Computed values

- isolated nickel adatom on an unsupported 2H-WS$_2$ monolayer: rev-vdW-DF2 (remark: such values missed their lab check) (+/0) donor level above the valence band -0.26 eV, (+/0) donor level below the conduction band 2.13 eV, Fermi-level position of the +1/0 charge-state transition, with the vacuum level as zero -6.19 eV
- Sb_Ge in free-standing puckered monolayer GeSe: r²SCAN+rVV10 with spin–orbit coupling (remark: such values missed their lab check) (+/−) transition level above the valence band 0.87 eV, (+/−) transition level below the conduction band 0.70 eV, Fermi-level position of the +1/-1 charge-state transition, with the vacuum level as zero -4.10 eV
- a-In-Zn-O (In:Zn = 2:1) containing an O_i defect, at a site where it rests at charge 0 as a peroxide ion, with O bonded to In at 2.11 Å, In at 2.23 Å, and O bonded to Zn at 1.97 Å, In at 2.20 Å: HSE06 (remark: a learned potential made the glass; not checked against measurements, and a related check on crystals missed; one site in one model) (0/2−) transition level above the valence band 1.62 eV
- Sn-site Sb in free-standing 1T-SnS$_2$ single layer: dielectric-dependent range-separated hybrid r²SCAN (remark: such values missed their lab check) (+/0) donor level above the valence band 1.96 eV, (+/0) donor level below the conduction band 1.62 eV, Fermi-level position of the +1/0 charge-state transition, with the vacuum level as zero -6.06 eV, (0/−) acceptor level above the valence band 2.56 eV, (0/−) acceptor level below the conduction band 1.02 eV, Fermi-level position of the 0/-1 charge-state transition, with the vacuum level as zero -5.46 eV